| compound | space group | theory | result |
|---|---|---|---|
| CrTe2I | C2/m | r2SCAN+rVV10 | electron effective mass along the b axis 0.63 mₑ; effective mass mn* for electrons 15° away from the a axis 1.2 mₑ; electron mass 15° off the ab-plane normal 3.9 mₑ |
| monoclinic CaAg(SeO3)2 | C2/c | r2SCAN meta-GGA | electron effective mass along the b axis 4.3 mₑ |
| orthorhombic AgCoPaO4 | Imma | r2SCAN+U | electron effective mass along the b axis 0.96 mₑ; conduction-band effective mass along c 1.5 mₑ; a-axis electron effective mass 1.6 mₑ |
| HfGeMoO6 | P42nm | r2SCAN+U | electron mass m* in the basal (ab) plane 5.1 mₑ; conduction-band effective mass along c 20 mₑ |
| triclinic Na2TlMnCl8 | P-1 | r2SCAN+U+rVV10 | effective mass mn* for electrons 18° away from the a axis 12 mₑ; effective mass of electrons (15° from the normal to the a–c plane) 18 mₑ |
| monoclinic Cs4Np3Si4O17 | C2/m | r2SCAN meta-GGA | conduction-band effective mass along c 2.2 mₑ; me* (⊥ bc) 43 mₑ |
| monoclinic K2CaUTe4 | P2/m | r2SCAN+rVV10 | electron effective mass in a direction tilted 17 degrees from the c axis 4.4 mₑ; me* (17° from a*) 7.8 mₑ; electron effective mass along the b axis 7.8 mₑ |
| Ra3USe7 | Imm2 | r2SCAN+rVV10 | a-axis electron effective mass 0.19 mₑ; conduction-band effective mass along c 1.1 mₑ |
| trigonal SrNbSbO6 | P-31c | r2SCAN meta-GGA | electron mass m* in the basal (ab) plane 0.67 mₑ; conduction-band effective mass along c 18 mₑ |
| rhombohedral Na2AmIO6 | R-3 | r2SCAN meta-GGA | electron mass m* in the basal (ab) plane 5.5 mₑ; conduction-band effective mass along c 4.1 mₑ |
| triclinic Rb2KHgF6 | P-1 | r2SCAN meta-GGA | electron effective mass in a direction tilted 18 degrees from the c axis 5.2 mₑ; effective mass mn* for electrons 19° away from the a axis 6.5 mₑ |
| Tl2PtTe3O12 | R-3m | r2SCAN meta-GGA | electron mass m* in the basal (ab) plane 0.95 mₑ; conduction-band effective mass along c 1.9 mₑ |